Calculated properties

Crystal  Case  Method  Remark  Result
dissociation of gaseous AlH2(PH3)⁺ into AlH(PH3) and H⁺  -  ωB97M-V//ωB97X-D3(BJ)  not checked against measurements  dissociation energy at 0 K 9.89 eV
Pca2₁ ZrO2 with 25% Ce on the cation sites  zero stress, single Zr24Ce8O64 SQS, single domain, axis 1 ∥ long axis, axis 3 ∥ P (fluorite reference)  PBEsol  not checked against measurements; the polar phase is strongly distorted; functionals disagree widely  piezoelectric constant d33 -1.6 pm/V; piezoelectric constant d33,f of a clamped film (along c) 0.74 pm/V